Simulation summary

In4SnTe5 (I4/mmm) by PBEsol → lowest ω_opt(Γ) (< 0 if imaginary) 24.66 1/cm
TiNbO4 (I4_1md) by SevenNet-l3i5 (machine-learned potential) → lowest ω_opt(Γ) (< 0 if imaginary) 85.24 1/cm
Ni2HfGe2 (I4/mmm) by PBEsol → lowest ω_opt(Γ) (< 0 if imaginary) 102.2 1/cm
Cs2RbNbOF5 (I4mm) by SevenNet-0 (machine-learned potential) → lowest ω_opt(Γ) (< 0 if imaginary) 13.02 1/cm
ordered Hf0.5Ti0.5WO4 (Immm) by PET-OMat-S (machine-learned potential) (remark: doubtful: it relaxed to a cell whose proportions differ from the given one's by over 8%) → lowest ω_opt(Γ) (< 0 if imaginary) -349.1 1/cm
La3Bi2Te (P-3m1) by PBEsol → lowest ω_opt(Γ) (< 0 if imaginary) 62.53 1/cm
CaV2Ga4 (I4/mmm) by PET-OMAD-S (machine-learned potential) → lowest ω_opt(Γ) (< 0 if imaginary) 115.9 1/cm
Zr6B2CS3 (C2/m) by PET-OMat-S (machine-learned potential) → lowest ω_opt(Γ) (< 0 if imaginary) 115.1 1/cm
LaPtAlSi2 (I4mm) by PET-OMAD-S (machine-learned potential) → lowest ω_opt(Γ) (< 0 if imaginary) 61.43 1/cm
ordered Cd0.75Hg0.25S0.5Te0.5 (P3m1) by PBEsol → lowest ω_opt(Γ) (< 0 if imaginary) 18.94 1/cm
La4YGa5 (P4/mmm) by PBEsol → lowest ω_opt(Γ) (< 0 if imaginary) 42.99 1/cm
Al5P4Sb (I-4) by PBEsol → lowest ω_opt(Γ) (< 0 if imaginary) 111.6 1/cm
KLiPdCl6 (P312) by PET-OMat-S (machine-learned potential) → lowest ω_opt(Γ) (< 0 if imaginary) 42.92 1/cm
Ba2MgSeO6 (Fm-3m) by SevenNet-l3i5 (machine-learned potential) → lowest ω_opt(Γ) (< 0 if imaginary) 129.7 1/cm
Mg3RhPt2In3 (P-62m) by PET-OMat-S (machine-learned potential) → lowest ω_opt(Γ) (< 0 if imaginary) 64.99 1/cm
Mn2AgAl3 (P4/mmm) by PBEsol → lowest ω_opt(Γ) (< 0 if imaginary) 70.32 1/cm
BaPt2GeBi (P2_1/m) by PET-MAD-S 1.6 (machine-learned potential) → lowest ω_opt(Γ) (< 0 if imaginary) 34.17 1/cm
Rh3Ga (Pmmn) by PBEsol → lowest ω_opt(Γ) (< 0 if imaginary) 97.30 1/cm
Sr2Cu2HfSe5 (C2/m) by PET-OMat-S (machine-learned potential) → lowest ω_opt(Γ) (< 0 if imaginary) 45.28 1/cm
TaW5Mo (Fmm2) by EAM (force field) → lowest ω_opt(Γ) (< 0 if imaginary) 50.78 1/cm
Mg3Y3Pt2Al (P-62m) by PET-OMAD-S (machine-learned potential) → lowest ω_opt(Γ) (< 0 if imaginary) 77.48 1/cm
Mg2ZrO4 (C2/m) by rigid-ion Morse (force field) → lowest ω_opt(Γ) (< 0 if imaginary) 136.8 1/cm
Ti3MoRh (Cmcm) by PBEsol → lowest ω_opt(Γ) (< 0 if imaginary) 112.3 1/cm
ZrRhCuIn (F-43m) by PBEsol → lowest ω_opt(Γ) (< 0 if imaginary) 99.58 1/cm
Cd2ZnSeTe2 (I-4m2) by optB88-vdW → lowest ω_opt(Γ) (< 0 if imaginary) 32.66 1/cm
Pt3SeTe5 (P31m) by PBEsol → lowest ω_opt(Γ) (< 0 if imaginary) 81.01 1/cm
Rh3CoGa4 (P4/mmm) by PET-OMat-S (machine-learned potential) → lowest ω_opt(Γ) (< 0 if imaginary) 64.39 1/cm
MgLa3Pt2AuIn2 (Amm2) by PET-OMAD-S (machine-learned potential) → lowest ω_opt(Γ) (< 0 if imaginary) 52.59 1/cm
Sr2Zn3O5 (Immm) by MACE-MPA-0 (machine-learned potential) → lowest ω_opt(Γ) (< 0 if imaginary) 62.03 1/cm
RuCo2Al (Fm-3m) by PET-OMat-S (machine-learned potential) → lowest ω_opt(Γ) (< 0 if imaginary) 194.4 1/cm
Sc5S6 (C2/m) by PBEsol → lowest ω_opt(Γ) (< 0 if imaginary) 152.4 1/cm
CaMnRhP2 (I-4m2) by PBEsol → lowest ω_opt(Γ) (< 0 if imaginary) 182.6 1/cm